Computed values

Task: estimate the PBEsol result for Ag2ZnSiTe4 (I-4).
Answer: enthalpy of formation -0.1 eV/atom

Q: What does HSE06 give for Y2Co2Te (P-6m2) (remark: doubtful)?
A: The enthalpy of formation is -0.8 eV/atom.

Task: estimate the r2SCAN result for Ti3WAl4 (C2).
Answer: enthalpy of formation -0.3 eV/atom

Task: estimate the LDA result for Al4AsSb3 (P-4m2) (remark: doubtful: it includes the strain energy of another functional's geometry).
Answer: enthalpy of formation -0.2 eV/atom

Task: estimate the BEEF-vdW result for the rubidium copper telluride RbCuTe (P63/mmc, #194).
Answer: enthalpy of formation -0.6 eV/atom

Task: estimate the HSE06 result for the lead mercury selenide Pb3HgSe4 (P4/mmm, #123).
Answer: enthalpy of formation -0.5 eV/atom

Task: estimate the LAK result for intermetallic TiNiAl2 (P4/mmm, #123).
Answer: enthalpy of formation -0.5 eV/atom

Task: estimate the MACE-MPA-0 (machine-learned potential) result for Ge2SO3 (Cm, #8) (remark: doubtful: it includes the strain energy of another functional's geometry).
Answer: enthalpy of formation -1.2 eV/atom

Q: What does PET-OMat-S+D3(BJ) (machine-learned potential) give for Ga5Al3TeSe7 (P3m1, #156)?
A: The enthalpy of formation is -0.6 eV/atom.

Q: What does r2SCAN give for intermetallic NbIn2 (P4/mmm, #123)?
A: The enthalpy of formation is -0.1 eV/atom.

Q: What does PBEsol give for intermetallic Mo2IrRh (Cmmm, #65)?
A: The enthalpy of formation is -0.3 eV/atom.

Task: estimate the r2SCAN+D3(BJ)+SOC result for the scandium gallium aluminum antimonide ScGa4AlSb6 (P3m1, #156).
Answer: enthalpy of formation -0.3 eV/atom

Q: What does WC give for Ag2Al (Cm) (remark: doubtful: it includes the strain energy of another functional's geometry)?
A: The enthalpy of formation is -0.1 eV/atom.

Task: estimate the mBEEF result for Pt3SSe2Te3 (P3m1, #156) (remark: doubtful: it includes the strain energy of another functional's geometry).
Answer: enthalpy of formation -0.3 eV/atom

Q: What does r2SCAN+rVV10 give for the magnesium cadmium mercury selenide MgCdHgSe3 (Imm2, #44) (remark: doubtful: it includes the strain energy of another functional's geometry)?
A: The enthalpy of formation is -0.8 eV/atom.

Q: What does vdW-DF3-opt2 give for intermetallic BaSr3Mg4 (Im-3m, #229)?
A: The enthalpy of formation is -0.1 eV/atom.